Computed values

Calculations on the initial uptake of RuO4 with no inhibitor on bare Ru(0001) versus amorphous SiO2 with 4.1 Si-CH3 per nm² (partial pressure of the precursor: 10 Pa) with transition-state theory on r2SCAN+rVV10 (no better than guessing on published processes) (remark: this method missed its lab check on sticking probabilities; first steps on ideal surfaces, not a film's selectivity; one patch of a glass that a learned potential made; the slab may have a lower form; this approach missed its lab check on selectivity; uptake on Ru(0001) may be too high; uptake on methylated SiO2 may be too low) yield a log10 of the uptake rate on Ru(0001) over that on methylated SiO2 (150 °C) of 13.6, a log10 of the uptake rate on Ru(0001) over that on methylated SiO2 (250 °C) of 11.7 and a log10 of the uptake rate on Ru(0001) over that on methylated SiO2 (350 °C) of 10.4.